Computed values

With LDA, we obtain for tetragonal ZrO2:S (P42/nmc), 1.56% anion-site substitution (Zr32O63S supercell, cell shape and volume relaxed to zero stress) (remark: not checked against measurements) an average high-frequency dielectric constant ε_∞ of 5.66. Calculations on aluminum-site cobalt (CoAl) in AlIr in Pm-3m with r²SCAN (remark: not checked against measurements; the ideal crystal is unstable in this method) yield a heat of solution of cobalt (references: bulk Co and bulk Al) of 1.69 eV. With DD-RSH-CAM, we obtain for interstitial gold (Au_{i}) in Al7BN8 in Cm (ordered phase of the alloy) (remark: a lower state may be missing; spin-orbit coupling matters here, and is left out; less sure for a partly filled d or f shell; a charge may not be stable; this method missed its lab check) an ε(3+/2+) − E_v of 0.38 eV, an E_c − ε(3+/2+) of 5.52 eV, an ε(2+/+) − E_v of 0.49 eV, an E_c − ε(2+/+) of 5.40 eV, an ε(−/2−) − E_v of 4.96 eV and an E_c − ε(−/2−) of 0.93 eV. Calculations on the reaction HCl(g) → HCl(surface, split or whole) on initially bare InP(110) surface at HCl coverage of 8.2 nm⁻² (surface unit cell of 1.47 nm²) with HSE06//r2SCAN+rVV10 (remark: r2SCAN+rVV10 missed its lab check on metals; a rebuilt layer, which a real surface needn't reach) yield a mean ΔE_rxn from 6.1 nm⁻² up to this coverage of -0.61 eV. Calculations on N at a vacancy of Cu near Cu on Al's site in Al3Cu2 in P-3m1 (replacing one 1a Al atom) with LAK + defect scattering theory (remark: not checked against measurements; may depend on the cell's size) yield an isotropic average of the dilute-limit defect resistivity per at.% of 36.4 μΩ cm per at.%. Calculations on a C dangling bond (backed by three Si, a C adatom over a second-layer C) with added SH near the interface of SiO2 on the polar faces of 4H-SiC (0.4 Å into a-SiO2 from interface 1 (a-SiO2 on Si-face (0001) 4H-SiC)) with r²SCAN (remark: one site in one model; the passivant also bonds to other atoms; the defect moves or rebonds away from this site; this method missed its lab check) yield a S–H bond length in charge state +1 of 1.365 Å, a ν̃_harm(S-H), charge state +1 of 2468 cm⁻¹, an anharmonic sulfur-hydrogen stretching wavenumber, charge +1 of 2345 cm⁻¹, a harmonic S-D stretching-mode wavenumber in the +1 charge state of 1772 cm⁻¹ and an anharmonic S-D stretch wavenumber at charge state +1 of 1709 cm⁻¹. With ωB97X-D3(BJ), we obtain for the gas-phase protolysis Rh(EtCp)(chd) + HCl → Rh(chd)Cl + EtCpH (EtCpH: 1-ethylcyclopentadiene, chd: 1,3-cyclohexadiene) a molar activation entropy from infinitely separated reactants along the singlet reaction path at 1 bar and 298 K of -148.2 J/(mol K) and a zero-point energy correction to the activation enthalpy from separated reactants (singlet pathway) of 4.0 kJ mol⁻¹. Calculations on the complex formed by a gallium vacancy and arsenic-site oxygen (VGa–OAs) in gallium(III) arsenide (charge -2, C3v symmetry, atom: the defect's O, with 3 Ga as neighbours) with r²SCAN (remark: the cell may be too small) yield an on-site force constant along the stiffest axis (all other atoms fixed) of 8.90 eV/Å², an on-site force constant along the intermediate principal axis (all other atoms fixed) of 8.89 eV/Å² and a smallest eigenvalue of the on-site force-constant matrix with all other atoms held fixed of 3.91 eV/Å². Calculations on the complex formed by gallium-site magnesium and gallium-site germanium (MgGa–GeGa) in gallium(III) nitride (charge 0, atom: Ge with 4 N at 1.84 to 1.90 Å, part of the defect) with r²SCAN yield a ground-state Bader charge of Ge of 2.02 e. With PBEsol ΔSCF on r2SCAN+rVV10 geometries, we obtain for a Ge atom (in GeI2; bonded to 2 I, and to 2 O of the surface) of the adsorbed product of the step O-H* + O-GeI3* → (O)2GeI2* + HI (earlier: GeI4 binds at O-H and loses I as HI) on non-crystalline SiO2 carrying 4.1 OH per nm² of surface (coverage 0.69 × 10¹⁴ cm⁻²) (remark: its lab check passed, but had no case like this; one small patch, and a learned potential made the glass; the surface is metastable, as it has a lower form; a 3p hole stands in for the 3d one; the product may have lower forms) a BE(Ge 3d5/2) relative to E_vac of the surface prior to adsorption (single-line experimental calibration) of 38.12 eV. Calculations on fluorine trapped by the carbon vacancy in molybdenum monocarbide in P-6m2 (F coordination: 6 Mo + 8 C) with RPBE on rescaled r2SCAN geometries (remark: not checked against measurements) yield a vacancy trapping energy of interstitial fluorine neglecting zero-point energy (positive when trapping is favorable) of 4.46 eV and a vacancy trap binding energy for the fluorine interstitial (attraction positive, r2SCAN ZPVE included) of 4.47 eV. With binary-encounter-Bethe (BEB) theory on G0W0 levels//ωB97X-D3(BJ), we obtain for gaseous SiHFBr2 (name: dibromofluorosilane) (remark: this method missed its lab check) a total electron ionization (EI) cross-section maximum of 12.0 Å². With r²SCAN, we obtain for Sn impurity at the Σ5 (310)[001] symmetric tilt grain boundary in face-centered cubic Ir (lowest-energy site, one solute atom per 0.94 nm²) a shortest Sn-Ir distance from the solute of 2.73 Å, a net Bader charge of the Sn solute of 1.10 e and a Voronoi volume of the Sn solute of 17.8 Å3. Calculations on CH3C(CH3)NCCH2 adsorbed on Ni/Si-terminated NiSi(010) (axes b < a < c) with optB88-vdW//rev-vdW-DF2 (remark: the same calculation in rev-vdW-DF2 missed its lab check) yield a ΔE_form with CH4, NH3 and H2 gases as the energy reference of 3.78 eV. Calculations on a short-circuited Ag(001)/PbTiO3(001)/Ag(001) capacitor with a tetragonal P4mm film (16 cation planes thick, ending in TiO2 below and PbO above, fcc Ag strained to fit the film, abrupt single-domain model, polarized toward the top interface, reached by spontaneous reversal from the opposite polarity, at the interface that the polarization points away from) with r2SCAN+rVV10 (remark: not checked against measurements; the electrode is strained by up to 5.0%; the film reconstructed here) yield an areal density of contacts between oxygen in the film and silver in the electrode of 13.3 per nm², a closest O(film)···Ag(electrode) contact of 2.24 Å, an average contact length d_avg from oxygen in the film to silver in the electrode of 2.24 Å, an areal density of contacts between titanium in the film and silver in the electrode of 26.6 per nm², a closest Ti(film)···Ag(electrode) contact of 3.21 Å and an average contact length d_avg from titanium in the film to silver in the electrode of 3.22 Å. Calculations on tantalum-site rhenium (ReTa) in orthorhombic tantalum(V) nitride (site 8f (6 × N, mean bond length 2.09 Å)) with r2SCAN with HSE06 band edges (remark: spin-orbit coupling matters here, and is left out; less sure for a partly filled d or f shell) yield an ε(2+/+) − E_v of 1.38 eV, an E_c − ε(2+/+) of 0.89 eV, an ε(+/0) − E_v of 1.67 eV and an E_c − ε(+/0) of 0.60 eV.